Calculated properties

the gas-phase reaction ZrCl3(NHMe) → ZrCl3 + NHMe by PBE0-D3(BJ) (remark: not checked against measurements) → BDE_298 383.1 kJ/mol, entropy change of the reaction at 298 K and 1 bar 164 J/(mol K)
gas-phase reaction GeMe3F → GeMe2F + Me by PBE0-D3(BJ) → BDE_298 332.5 kJ/mol, entropy change of the reaction at 298 K and 1 bar 170 J/(mol K)
gas-phase reaction W(CO)5(NCMe) → W(CO)5 + MeCN, NCMe: acetonitrile by PBE0-D3(BJ) (remark: this method missed its lab check) → BDE_298 149.0 kJ/mol, entropy change of the reaction at 298 K and 1 bar 155 J/(mol K)
the gas-phase reaction BH2(iBu) → BH2 + iBu by ωB97M-V//PBE0-D3(BJ) (remark: not checked against measurements) → BDE_298 439.5 kJ/mol, reaction free energy at 298 K and 1 bar 390 kJ/mol, reaction free energy at 500 K and 1 bar 356 kJ/mol, reaction free energy at 700 K and 1 bar 322 kJ/mol
gas-phase reaction LaBr2 → LaBr + Br by PBE0-D3(BJ) (remark: not checked against measurements; a ground state's spin is unsure) → BDE_298 445.7 kJ/mol, entropy change of the reaction at 298 K and 1 bar 105 J/(mol K)
gas-phase reaction PdMe2(tmeda) → PdMe2 + tmeda, tmeda: tetramethylethylenediamine by ωB97M(2)//PBE0-D3(BJ) (remark: not checked against measurements) → BDE_298 198.4 kJ/mol
the gas-phase reaction RhCp(C4H6) → RhCp + butadiene, C4H6: butadiene by r²SCAN-D4//PBE0-D3(BJ) (remark: not checked against measurements) → BDE_298 346.4 kJ/mol
the gas-phase reaction TiCl4(OH2) → TiCl4 + H2O by PBE0-D3(BJ) (remark: not checked against measurements) → BDE_298 29.6 kJ/mol, entropy change of the reaction at 298 K and 1 bar 122 J/(mol K)
gas-phase reaction SnCl2(NH2Me) → SnCl2 + MeNH2 by ωB97M(2)//PBE0-D3(BJ) (remark: not checked against measurements) → BDE_298 105.3 kJ/mol
the gas-phase reaction Ti(OH)3 → Ti(OH)2 + OH by PBE0-D3(BJ) (remark: not checked against measurements) → BDE_298 482.0 kJ/mol, entropy change of the reaction at 298 K and 1 bar 134 J/(mol K)
gas-phase reaction Hf(NMe2)2(OiPr)2 → Hf(NMe2)2(OiPr) + OiPr by r²SCAN-D4//PBE0-D3(BJ) (remark: not checked against measurements) → BDE_298 482.1 kJ/mol
gas-phase reaction ZrCl3(OiPr) → ZrCl3 + OiPr by PBE0-D3(BJ) (remark: not checked against measurements) → BDE_298 480.0 kJ/mol, entropy change of the reaction at 298 K and 1 bar 162 J/(mol K)
gas-phase reaction MnBr3 → MnBr2 + Br by ωB97M-V//PBE0-D3(BJ) in PySCF → BDE_298 88.6 kJ/mol
gas-phase reaction TeCl(NHMe) → TeCl + NHMe by r²SCAN-D4//PBE0-D3(BJ) (remark: not checked against measurements; spin-orbit coupling is treated only roughly) → BDE_298 200.0 kJ/mol
gas-phase reaction WCp2H2 → WCp2H + H by CCSD(T)//PBE0-D3(BJ) (remark: not checked against measurements) → BDE_298 312.8 kJ/mol
the gas-phase reaction Sc(OH)3 → Sc(OH)2 + OH by ωB97M(2)//PBE0-D3(BJ) (remark: not checked against measurements) → BDE_298 522.3 kJ/mol
gas-phase reaction AlEt2 → AlEt + Et by PBE0-D3(BJ) (remark: not checked against measurements) → BDE_298 173.5 kJ/mol, entropy change of the reaction at 298 K and 1 bar 175 J/(mol K)
gas-phase reaction TiCl4(NH2Me) → TiCl4 + MeNH2 by ωB97M(2)//PBE0-D3(BJ) (remark: not checked against measurements) → BDE_298 80.1 kJ/mol
gas-phase reaction InF3(NHMe2) → InF3 + HNMe2 by r²SCAN-D4//PBE0-D3(BJ) (remark: this method missed its lab check) → BDE_298 158.8 kJ/mol
gas-phase reaction SnCl2(NH3) → SnCl2 + NH3 by ωB97M(2)//PBE0-D3(BJ) (remark: not checked against measurements) → BDE_298 88.4 kJ/mol
gas-phase reaction CuBr2 → CuBr + Br by ωB97M-V//PBE0-D3(BJ) → BDE_298 188.5 kJ/mol, reaction free energy at 298 K and 1 bar 152 kJ/mol, reaction free energy at 500 K and 1 bar 126 kJ/mol, reaction free energy at 700 K and 1 bar 100 kJ/mol
gas-phase reaction TeCl → Te + Cl by ωB97M(2)//PBE0-D3(BJ) (remark: spin-orbit coupling is treated only roughly) → BDE_298 259.3 kJ/mol
gas-phase reaction Ru(allyl)2 → Ru(allyl) + allyl by ωB97M-V//PBE0-D3(BJ) (remark: not checked against measurements; unsure, as CCSD(T) disagrees; a ground state's spin is unsure) → BDE_298 303.4 kJ/mol, reaction free energy at 298 K and 1 bar 246 kJ/mol, reaction free energy at 500 K and 1 bar 206 kJ/mol, reaction free energy at 700 K and 1 bar 167 kJ/mol
gas-phase reaction RhF2 → RhF + F by ωB97M(2)//PBE0-D3(BJ) (remark: not checked against measurements; spin-orbit coupling is treated only roughly; the program warned about an electronic state) → BDE_298 432.5 kJ/mol